{"compound": "F interstitial defect in amorphous InGaZnO4, cooling rate = 3 K/ps", "system": "at a site where it rests at charge -1 as a fluoride ion, with F bonded to Zn at 2.09 Å, Ga at 2.13 Å, In at 2.32 Å, Fermi level at the conduction band minimum, against ½F2", "method": "HISS", "remark": "a learned potential made the glass; not checked against measurements; one site in one model", "formation energy in charge state -1 [eV]": -3.59}